| compound | space group | theory | result |
|---|---|---|---|
| NaPdIO6 | P312 | r²SCAN | I–O nearest-neighbor distance 1.90 Å; Pd–O nearest-neighbor distance 2.00 Å; Na–O nearest-neighbor distance 2.41 Å |
| MgCd₂I₆ | C2/m, #12 | r2SCAN+rVV10 | Mg–I nearest-neighbor distance 2.93 Å; Cd–I nearest-neighbor distance 2.99 Å |
| Tl₂MnBr₄Cl₂ | I4/mmm, #139 | r2SCAN+U+rVV10 | Mn–Cl nearest-neighbor distance 2.28 Å; Mn–Br nearest-neighbor distance 2.47 Å; Tl–Br nearest-neighbor distance 3.51 Å |
| ScTiIrZn | F4̄3m, #216 | r²SCAN | Sc–Ir nearest-neighbor distance 2.76 Å; Sc–Zn nearest-neighbor distance 2.76 Å; Ti–Ir nearest-neighbor distance 2.76 Å |
| Ba₂TeS | Pmmn, #59 | r2SCAN+rVV10 | Ba–S nearest-neighbor distance 3.18 Å; Ba–Te nearest-neighbor distance 3.39 Å |
| TaMoB₂ | Amm2, #38 | r²SCAN | B–B nearest-neighbor distance 1.86 Å; Mo–B nearest-neighbor distance 2.36 Å; Ta–B nearest-neighbor distance 2.36 Å |
| Pd2Zn | P2/m | r²SCAN | Pd–Zn nearest-neighbor distance 2.59 Å |
| Y₅ScZn₆ | Cmmm, #65 | r²SCAN | Sc–Zn nearest-neighbor distance 2.95 Å; Y–Zn nearest-neighbor distance 3.00 Å |
| Ca4InGe3 | Pmm2 | r²SCAN | Ge–Ge nearest-neighbor distance 2.63 Å; In–Ge nearest-neighbor distance 2.72 Å; Ca–Ge nearest-neighbor distance 3.08 Å |
| half-Heusler LuNiBi | - | r²SCAN | Lu–Ni nearest-neighbor distance 2.75 Å; Ni–Bi nearest-neighbor distance 2.75 Å |
| zinc thioaluminate | I4̄2m, #121 | r²SCAN | Al–S nearest-neighbor distance 2.27 Å; Zn–S nearest-neighbor distance 2.33 Å |
| Pd₂RhSb | P4/mmm, #123 | r²SCAN | Pd–Pd nearest-neighbor distance 2.78 Å; Rh–Sb nearest-neighbor distance 2.78 Å |
| Ca₃Ir₂C | C2/c, #15 | r²SCAN | Ir–C nearest-neighbor distance 1.88 Å; Ca–C nearest-neighbor distance 2.67 Å |
| La₄IrPd₂ | C2/m, #12 | r²SCAN | La–Ir nearest-neighbor distance 2.86 Å; La–Pd nearest-neighbor distance 3.03 Å |
| NaCuRhF₆ | P4₂nm, #102 | r²SCAN | Cu–F nearest-neighbor distance 1.95 Å; Rh–F nearest-neighbor distance 1.96 Å; Na–F nearest-neighbor distance 2.15 Å |
| Gd₄CoCl₅ | C2/m, #12 | r2SCAN+rVV10 | Gd–Co nearest-neighbor distance 2.50 Å; Gd–Cl nearest-neighbor distance 2.78 Å |
| Sr₃Ni₂O₆ | I4/mmm, #139 | r2SCAN+U | Ni–O nearest-neighbor distance 1.91 Å; Sr–O nearest-neighbor distance 2.47 Å |
| La₂Pt₃AuAl₄ | P4̄m2, #115 | r²SCAN | Pt–Al nearest-neighbor distance 2.50 Å; Au–Al nearest-neighbor distance 2.56 Å; La–Pt nearest-neighbor distance 3.34 Å |
| HgMnSbI₆ | P312, #149 | r2SCAN+U+rVV10 | Mn–I nearest-neighbor distance 2.91 Å; Sb–I nearest-neighbor distance 3.02 Å; Hg–I nearest-neighbor distance 3.21 Å |
| Sr₆Zn₂Al | Immm, #71 | r²SCAN | Zn–Zn nearest-neighbor distance 2.54 Å; Sr–Zn nearest-neighbor distance 3.28 Å; Sr–Al nearest-neighbor distance 3.53 Å |
| VCuGe₂ | P4/nmm, #129 | r²SCAN | Cu–Ge nearest-neighbor distance 2.45 Å; Ge–Ge nearest-neighbor distance 2.54 Å; V–Ge nearest-neighbor distance 2.63 Å |
| Na₃Mg₂SbO₆ | C2/m, #12 | r²SCAN | Sb–O nearest-neighbor distance 2.01 Å; Mg–O nearest-neighbor distance 2.12 Å; Na–O nearest-neighbor distance 2.35 Å |
| cyanobenzene | C2/c, #15 | r2SCAN+rVV10 | C–H nearest-neighbor distance 1.08 Å; C–C nearest-neighbor distance 1.21 Å; C–N nearest-neighbor distance 1.34 Å |
| Ra₂LuTaO₆ | Fm3̄m, #225 | r²SCAN | Ta–O nearest-neighbor distance 2.01 Å; Lu–O nearest-neighbor distance 2.23 Å; Ra–O nearest-neighbor distance 3.00 Å |
| FePdSi | P4/nmm, #129 | r²SCAN | Fe–Si nearest-neighbor distance 2.37 Å; Pd–Si nearest-neighbor distance 2.40 Å |
| C₁₆H₁₀BrF₃N₂O | P1̄, #2 | r2SCAN+rVV10 | C–H nearest-neighbor distance 1.08 Å; C–N nearest-neighbor distance 1.15 Å; C–O nearest-neighbor distance 1.22 Å; C–F nearest-neighbor distance 1.34 Å; C–C nearest-neighbor distance 1.38 Å; C–Br nearest-neighbor distance 1.89 Å |
| CsEr₆CI₁₂ | R3̄, #148 | r2SCAN+rVV10 | Er–C nearest-neighbor distance 2.48 Å; Er–I nearest-neighbor distance 2.97 Å; Cs–I nearest-neighbor distance 4.10 Å |
| CrNi₂Rh₃ | Cmmm, #65 | r²SCAN | Cr–Rh nearest-neighbor distance 2.56 Å; Ni–Rh nearest-neighbor distance 2.57 Å |
| HoNiP | P6₃/mmc, #194 | r²SCAN | Ni–P nearest-neighbor distance 2.23 Å; Ho–Ni nearest-neighbor distance 2.90 Å; Ho–P nearest-neighbor distance 2.92 Å |
| Ti₅InGa₂ | I4/mcm, #140 | r²SCAN | Ti–Ga nearest-neighbor distance 2.63 Å; Ti–In nearest-neighbor distance 2.85 Å |
| Zr₃Co₂ | C2/m, #12 | r²SCAN | Zr–Co nearest-neighbor distance 2.55 Å |
| La₄Pt₃Te | P6₃/mmc, #194 | r²SCAN | La–Pt nearest-neighbor distance 2.96 Å; La–Te nearest-neighbor distance 3.35 Å |